| formula | symmetry | system | method | remark | average electron effective mass [m0] |
|---|---|---|---|---|---|
| monoclinic CsBiF$_{4}$ | C2 | - | GGA-PBEsol | doubtful | 1.35 |
| orthorhombic scandium niobate (ScNbO$_{4}$) | Cmmm | +1.6% axial strain along [100] at fixed cross-section | HSE | - | 0.83 |
| hexagonal CaCdOS | P6$_{3}$mc | uniaxial strain ∥ [0001]: +1% | r²SCAN | - | 0.29 |
| triclinic NaAgI$_{6}$ | P$\bar{1}$ | under biaxial strain of +1.5% in the (001) plane, other dimensions fixed | r²SCAN | - | 1.15 |
| monoclinic C$_{4}$H$_{4}$As$_{8}$ | P2$_{1}$/c | - | r2SCAN+D3(BJ) | doubtful | 0.65 |
| cubic Cs$_{2}$TlAlCl$_{6}$ | Fm$\bar{3}$m | biaxially strained by +0.75% in the (111) plane | TASK | doubtful | 0.49 |
| monoclinic YAgSe$_{2}$ | C2/m | fixed YAgS$_{2}$ cell | TASK | - | 0.84 |
| rhombohedral HgIn$_{4}$P$_{4}$S | R3m | - | EV93 | - | 0.09 |
| KAu2P | I-42d | -1.5% biaxial strain in the (001) plane | vdW-DF-C09 | doubtful | 0.14 |
| orthorhombic MgAg$_{2}$GeSe$_{4}$ | Ama2 | - | r²SCAN | - | 0.11 |
| wolframite InTaO4 | P2/c | -0.5% biaxial strain in the (001) plane | r²SCAN | - | 1.07 |
| rhombohedral Mg$_{2}$Cd$_{5}$S$_{5}$Se$_{2}$ | R3m | - | r²SCAN | - | 0.27 |